First-principles data

Compound & Space group & Case & Method & Remark & Result \\
\hline
Ge dangling bond backed by Si_2Ge, with added H, in the interface region of SiO$_{2}$ on a strain-relaxed Si$_{0.5}$Ge$_{0.5}$(001) substrate & - & located in Si$_{0.5}$Ge$_{0.5}$, interface 2 at a distance of 0.6 Å & HSE & one site in one model; shallow levels aren't counted; a lower structure may be missing & defect charge q stable over the whole Si$_{0.5}$Ge$_{0.5}$ bandgap 0.00 e \\
a shorted capacitor of polar (Pca21) HfO2 (001) between Mo(110) electrodes & - & 8 cation planes thick, bcc Mo strained to fit the film, abrupt single-domain model, polarization counted from cubic fluorite, with 1/2 N added for each outermost cation at its top interface, polarized away from the top interface & r²SCAN+rVV10 & not checked against measurements; includes any change in the interface's reconstruction & uncorrected N incorporation energy at the stoichiometric interface, referenced to N$_{2}$ at 0 K -2.08 eV per N added \\
oxygen in-diffusion at Pd(111) & - & 10.1 at./nm² of adsorbed O (6 per simulation cell), weakest-bound atom migrating from the shallower (≤ 2.15 Å) to the deeper (2.15–4.3 Å) subsurface region, most stable site in each, others as surface spectators & BEEF-vdW on rescaled rev-vdW-DF2 geometries & not checked against measurements; a host atom moved far off its site; metastable, as a structure with a displaced host atom lies lower; the saddle leads to a state with another adatom moved; not the effective barrier, as the route passes a lower minimum that would trap the atom & transition-state energy relative to the initial state, excluding zero-point energy 1.17 eV \\
gas-phase abstraction reaction of InCl$_{3}$ with GeH$_{3}$ to give InCl$_{2}$ and GeH$_{3}$Cl & - & - & r²SCAN-D4//ωB97X-D3(BJ) & - & H(products) − H(reactants) at 298 K -52.3 kJ/mol \\
monoclinic hafnium(IV) oxide & P2$_{1}$/c & silicon atom occupying a hafnium lattice site complexed with a tungsten atom occupying a hafnium lattice site, M$_{tot}$ = 0 μ_B at q = +2, M$_{tot}$ = 1 μ_B at q = +1 & DD-r²SCAN & such barriers missed their lab check, and real ones can be far lower & Marcus activation energy for electron capture by the defect in charge state +2 1.18 eV \\
splitting of surface-bound Ru(CH$_{3}$C(CH)C(CH$_{2}$)CH$_{3}$)(CO)$_{3}$ into Ru(CO)$_{3}$ and CH$_{3}$C(CH)C(CH$_{2}$)CH$_{3}$ adsorbates on the aluminum/ruthenium-terminated (110) face of RuAl & - & - & rev-vdW-DF2 & this method missed its lab check; the barrier may be far too high, as the path may not begin at the reactant's lowest pose & activation barrier relative to the adsorbed reactant 0.97 eV \\
(Al, P) co-doped monoclinic HfO$_{2}$ (P21/c) with 3.12% Al and 3.12% P on the cation sites & - & fully relaxed, single Hf$_{30}$AlPO$_{64}$ SQS & r²SCAN+rVV10 & not checked against measurements & pseudocubic lattice parameter, shortest axis 5.106 angstrom; median of the three pseudocubic lattice parameters 5.111 angstrom; maximum pseudocubic lattice parameter 5.308 angstrom \\
uncovered (110) surface of SnO$_{2}$ with the rutile structure & - & ordered monolayer of the carboxylic acid C19H38O2 (R-COOH → RCOO* + H*, R = octadecyl, H* on a surface anion) & BEEF-vdW on rev-vdW-DF2 geometries & not checked against measurements; sensitive to the slab's thickness; a small difference, which magnifies errors; at one density or more, not every molecule is bonded to the surface; at one density or more, protons moved, so the layer isn't quite the equation's product & grafting energy per additional molecule between grafting densities of 3.11 and 4.66 nm⁻² (negative = favourable) -1.6 eV \\